We ran rev-vdW-DF2 on the band of the umbrella of CH3 bonded to N (2 modes per cell) at the reacting site after the step O-Hf(C5H5)(NMe2)2* → O-HfH(C5H5)(NMe2)* + MeN=CH2 (earlier: HfCp(NMe2)3 binds at O-H and loses NMe2 as HNMe2) on alpha-cristobalite SiO2 (101) surface carrying 4.9 × 10¹⁴ single silanols/cm² (lateral cell size 1.6 nm²) (remark: such values missed their lab check in r2SCAN+rVV10; the product may have lower forms) and found that its intensity-weighted ⟨ν̃_harm⟩ is 1414 cm⁻¹.